DD-PBE0 on HSE06 geometries predicts that iron at the gallium position (FeGa) in beta-Ga2O3 (charge +1, spin 2, on the Ga site with 6 O at a mean 2.00 Å, about C1 symmetry, nucleus: Ga with 6 O at 1.92 to 2.15 Å, 3.11 Å from the atom with the most spin) (remark: the ground state is unsure; the isotropic part lacks core polarization) has a ⁶⁹Ga isotropic hyperfine coupling of 5.99 MHz and a ⁶⁹Ga anisotropic hyperfine parameter b (A∥ = a + 2b) of 0.82 MHz. hybrid DFT (HSE06) predicts that boron at the gallium position (BGa) in GaN (charge +1, spin 1/2, about C3v symmetry, nucleus: Ga with 4 N at 1.95 Å, 2.96 Å from the atom with the most spin) (remark: the isotropic part lacks core polarization) has a ⁶⁹Ga isotropic hyperfine coupling of -5.49 MHz and a ⁶⁹Ga anisotropic hyperfine parameter b (A∥ = a + 2b) of 0.33 MHz. PBEsol on HSE06 geometries predicts that the complex formed by silicon at the gallium position and the zinc vacancy (SiGa–VZn) in GaInO4Zn [P2/m] (Ga and Zn ordered in rows, charge 0, spin 1/2, about C1 symmetry, nucleus: Ga with 5 O at 1.87 to 2.18 Å, 1.89 Å from the atom with the most spin) (remark: this charge is never the stable one; the isotropic part lacks core polarization) has a ⁶⁹Ga isotropic hyperfine coupling of -87.2 MHz and a ⁶⁹Ga anisotropic hyperfine parameter b (A∥ = a + 2b) of -1.16 MHz. r2SCAN on HSE06 geometries predicts that a vacancy of Ga in zinc-blende GaAs [F-43m] (charge -2, spin 1/2, about C3v symmetry, nucleus: Ga with 4 As at 2.43 to 2.48 Å, 4.61 Å from the atom with the most spin, mean of 6 alike) (remark: sensitive to the k-mesh; rough, as it's sensitive to the k-mesh; the isotropic part lacks core polarization; in a test radical the isotropic part was over 25% off the all-electron value) has a ⁶⁹Ga isotropic hyperfine coupling of -7.53 MHz and a ⁶⁹Ga anisotropic hyperfine parameter b (A∥ = a + 2b) of -0.19 MHz. PBEsol on HSE06 geometries predicts that a gallium self-interstitial (Ga_i) in GaP (charge 0, spin 1/2, about Cs symmetry, nucleus: Ga with 4 P at 2.33 to 2.38 Å, 2.93 Å from the atom with the most spin) (remark: this charge is never the stable one; the state is in doubt; the isotropic part lacks core polarization) has a ⁶⁹Ga isotropic hyperfine coupling of 77.2 MHz and a ⁶⁹Ga anisotropic hyperfine parameter b (A∥ = a + 2b) of 1.14 MHz.